DFT results

compound & space group & case & method & remark & result \\
\hline
dicalcium cuprate & Immm & O-site Cl (next to 2 Cu), 1 of 15 replaced & SevenNet-0 (machine-learned potential) & - & substitution energy 2.22 eV \\
CoO$_8$Cl$_2$ & R$\bar{3}$ & two-dimensional (2D) nanosheet, N = 2 layers & PBEsol+DMFT & - & largest lasting moment of a d shell in the paramagnet 2.863 μB; largest instantaneous moment of a d shell 2.889 μB \\
AuCu2Sn4 & R-3m & (0001) surface, 8.9 Å film & PET-OMat-S (machine-learned potential) & - & surface energy 0.57 J/m² \\
Rb2CuAuCl6 & I4/mmm & neutral Cl-on-Au antisite, 40-atom cell & PBEsol+D3(BJ) & doubtful & net spin moment of the cell 0.384 μB; largest spin moment on one atom 0.127 μB \\
Ti$_7$VC$_4$ & R3m & Ti-site Zr (site 2 of 3), dopant: Zr, 7.14% & HLE17 & - & density of states within about 0.4 eV of the Fermi level 0.782 states/eV per atom \\
Sn2TiTe2Se4 & C2/m & - & r2SCAN+rVV10 & doubtful: it includes the strain energy of another functional's geometry & energy of mixing from Sn2TiSe6 and Sn2TiTe6 in the P-31m structure 14.82 meV/atom \\
MgHgBeS3 & P3m1 & (11-20) surface, 7.7 Å film & r2SCAN+rVV10 & - & electron affinity 3.76 eV \\
NbS$_2$F$_2$ & P$\bar{1}$ & two-dimensional (2D) nanosheet, 1 layer thick & LDA & doubtful: it includes the strain energy of another functional's geometry & formation energy -1.99 eV per atom \\
YScSb$_2$ & Pmmn & (001)-oriented surface, 8.4 Å thin film & MGGAC & - & electron affinity 3.99 eV \\
TaRuRh$_2$ & P4/mmm & Ru-site Pt, 1 of 8 replaced & mBEEF & doubtful: it includes the strain energy of another functional's geometry & substitution energy -1.15 eV \\
TmVO4 & I41/amd & (110) surface, 7.5 Å film & r2SCAN & doubtful: the cell isn't fully relaxed & surface energy 0.96 J/m² \\
CoAl$_5$ & I4/mcm & neutral Co-on-Al antisite defect (9-fold site), supercell of 24 atoms, under cobalt-rich conditions & OFR2 & doubtful: it includes the strain energy of another functional's geometry & formation energy 0.13 eV \\
Sn$_2$PtS$_6$ & C2/m & two-dimensional (2D) nanosheet, 1 layer thick & r2SCAN+rVV10 & - & calculated band gap 1.73 eV \\
Cs$_2$MgBr$_4$ & I4/mmm & (100)-oriented surface, 5.4 Å thin film & r2SCAN+SOC & - & electron affinity 1.36 eV \\
V3Cr5 & P4/mmm & (110) surface, 8.1 Å film & HISS & - & density of states within about 0.2 eV of the Fermi level 0.543 states/eV per atom \\
AgCd$_2$InS$_4$ & I$\bar{4}$2m & In-site Al, 1 of 5 replaced & r2SCAN & - & calculated widest gap near the Fermi level 1.238 eV; calculated gap between filled and empty levels 1.238 eV \\
CmAs & Fm$\bar{3}$m & (001)-oriented surface, 14.5 Å thin film & optB86b-vdW+SOC & doubtful: it includes the strain energy of another functional's geometry & surface energy 0.92 J/m² \\
CaYRhPd & F-43m & neutral Ca vacancy, 32-atom cell, from the pure elements & HSE06 & doubtful: it includes the strain energy of another functional's geometry & formation energy 2.57 eV \\
scandium monosilicide & Pnma & Si-site Al, 1 of 16 replaced & PBEsol & - & density of states within about 0.4 eV of the Fermi level 0.536 states/eV per atom \\
Ta$_2$VMoC$_2$ & P3m1 & vanadium-site Zr, 1 of 4 replaced & N12 & - & substitution energy 0.10 eV \\
Bi$_3$As$_5$Te$_6$ & Pm & - & LDA & - & calculated band gap 0.00 eV \\
Li$_2$CdSiO$_4$ & Pmn2$_1$ & Si-site Bi, 1 of 4 replaced & r2SCANh & - & calculated widest gap near the Fermi level 1.318 eV; calculated gap between filled and empty levels 1.167 eV; net spin moment of the cell 1 μB; largest spin moment on one atom 0.239 μB \\
GdCuO$_2$ & R$\bar{3}$m & - & r2SCAN & - & electron effective mass 0.61 electron masses \\
CaCu$_2$Ge & P6$_3$/mmc & (10$\bar{1}$0)-oriented surface, 3.6 Å thin film & PBEsol & doubtful & density of states within about 0.2 eV of the Fermi level 0.358 states/eV per atom \\
Fe2P-type Pt$_2$Ge & - & - & PBEsol & - & bulk modulus 207 GPa \\
LaY$_3$Ni$_{14}$ & R3m & - & MACE-MPA-0 (machine-learned potential) & - & bulk modulus 127 GPa \\
AlBrI2 & Cm & neutral Br vacancy, 36-atom cell & TASK & - & net spin moment of the cell 0.991 μB; largest spin moment on one atom 0.264 μB \\
ordered In$_{0.875}$Al$_{0.125}$Sb & P1 & neutral Sb vacancy defect (site 4 of 8), 32 atoms per supercell & HSE06 & - & calculated gap between filled and empty levels 0.000 eV \\
ScAuSi & P$\bar{6}$m2 & (11$\bar{2}$0)-oriented surface, 6.3 Å thin film & v2-sregTM & - & density of states within about 0.2 eV of the Fermi level 0.511 states/eV per atom \\
TbNiSb$_2$ & P4/nmm & (100)-oriented surface, 4.3 Å thin film & PBEsol & - & magnetic moment 1.47 μB per atom \\
Co$_{21}$B$_6$Sn$_2$ & Fm$\bar{3}$m & Co-site Pt (12-fold site), 1 of 21 replaced & PBEsol & - & substitution energy 0.07 eV \\
Hf2NiAsP & P63/mmc & (10-10) surface, 13.0 Å film & r2SCAN & - & surface energy 1.89 J/m² \\